MoZr₂TiN₂ (space group #38) was studied in mBEEF, where its power reflection coefficient at 589 nm equals 52.87 %, its real part of the complex refractive index at 589 nm equals 3.303, its extinction coefficient at 589 nm equals 3.084, its real part of the complex refractive index at 193 nm equals 1.813 and its extinction coefficient at 193 nm equals 2.261.
Within r2SCAN, WPt₅ (space group #123) (under 16 GPa) is found to have a mean atomic volume of 14.6 Å³ per atom.